| Compound | Space group | Case | Theory | V/N [Å^3/atom] |
|---|---|---|---|---|
| Zn2PdNiAs2 | P-4m2, #115 | ε_[100] = -1.5%, uniaxial | HSE12s | 16.0 |
| SnZn4GeO8 | F-43m, #216 | - | GGA-PBEsol | 11.0 |